[HSE] BaTe2 in I4/mcm: calculated smallest valence-to-conduction band separation at the same k-point = 1.95 eV
[HSE] Ba2LaNbO6 in C2/m: calculated smallest valence-to-conduction band separation at the same k-point = 4.67 eV, calculated energy gap including spin-orbit interaction = 4.58 eV
[HSEsol] ZnTaO3 in P-31m: calculated smallest valence-to-conduction band separation at the same k-point = 2.90 eV, calculated density = 6.36 g/cc, signed distance to the hull of all other phases (positive above) = 122 meV/atom
[HSE] Er2O2(CN2) in P-3m1 (remark: 4f levels left out): calculated smallest valence-to-conduction band separation at the same k-point = 5.23 eV
[HSE] tetragonal InCu2BS4 in I-4, No. 82: calculated smallest valence-to-conduction band separation at the same k-point = 2.50 eV, calculated energy gap including spin-orbit interaction = 2.45 eV, calculated density = 4.47 g/cc, signed distance to the hull of all other phases (positive above) = 23 meV/atom
[PBE0] Ba2Sn3O8 in C2/m: calculated smallest valence-to-conduction band separation at the same k-point = 5.17 eV, calculated energy gap including spin-orbit interaction = 4.64 eV, calculated density = 6.01 g/cc, signed distance to the hull of all other phases (positive above) = 19 meV/atom
[r²SCAN+rVV10] orthorhombic Al2CaSe4 in Cccm, No. 66: calculated smallest valence-to-conduction band separation at the same k-point = 3.59 eV
[HSE] Zr(SeO4)2 in Pnma: calculated smallest valence-to-conduction band separation at the same k-point = 4.88 eV